{"formula": "the aqueous conversion of [HfF3(OH)2(H2O)]⁻ (octahedral, singlet) to [HfF3(OH)2]⁻ (trigonal bipyramidal, singlet)", "case": "balanced by liquid water", "xc": "PBE0-D3(BJ)/SMD//B3LYP-D4 with no outer waters", "remark": "not checked against measurements", "standard Gibbs free energy change at 25 °C [kJ/mol]": 10.0}
{"formula": "aqueous conversion of [Zn(SO4)(H2O)5] (octahedral, singlet, ligand bound by 1 sulfuryl O) to [Zn(SO4)(H2O)4] (trigonal bipyramidal, singlet, ligand bound by 1 sulfuryl O)", "case": "balanced by liquid water; ligand, in any protonation state: sulfate", "xc": "PBE0-D3(BJ)/SMD//B3LYP-D4 with no outer waters", "remark": "not checked against measurements", "standard Gibbs free energy change at 25 °C [kJ/mol]": 5.1}
{"formula": "aqueous conversion of [TiF(OH)4]⁻ (trigonal bipyramidal, singlet) to [TiOF(OH)2]⁻ (tetrahedral, singlet)", "case": "water gained or lost referenced to the liquid", "xc": "r2SCAN-D4/SMD//B3LYP-D4 with no outer waters", "remark": "not checked against measurements", "standard Gibbs free energy change at 25 °C [kJ/mol]": -6.3}
{"formula": "aqueous conversion of [Al(HCO3)(OH)(H2O)4]⁺ (octahedral, singlet, ligand bound by 1 O, protonated at O) to [Al(CO3)(H2O)4]⁺ (octahedral, singlet, ligand bound by 2 O)", "case": "balanced by liquid water; ligand, in any protonation state: carbonate", "xc": "r2SCAN-D4/SMD//B3LYP-D4 with no outer waters", "remark": "not checked against measurements", "standard Gibbs free energy change at 25 °C [kJ/mol]": 17.5}